Computed values

m-hafnium oxide, W on the Hf site adjacent to Sr on the Hf site, charge 0, atom: Sr with 7 O at 2.27 to 2.49 Å, part of the defect; r2SCAN; ground-state q<sub>Bader</sub>(Sr) 1.59 e
Sr/h-BN free-standing monolayer with a pentagon-heptagon grain boundary, tilt angle 21.8°, homoelemental N-N bonds (one Sr atom), relaxed adsorption geometry, approach from above; r2SCAN+rVV10; Bader charge on the Sr atom 1.55 e; local magnetic moment on the Sr atom from Hirshfeld partitioning 0.00 Bohr magnetons; total magnetisation 0.0 Bohr magnetons; minimum Sr–N distance 2.25 Å; minimum Sr–B distance 2.60 Å
hexagonal lanthanum oxide, Sr on the La site adjacent to Hf on the La site, charge -2, on the O site with 4 La at 2.37 to 2.45 Å, atom: Sr with 7 O at 2.42 to 3.01 Å, part of the defect; r2SCAN; ground-state q<sub>Bader</sub>(Sr) 1.57 e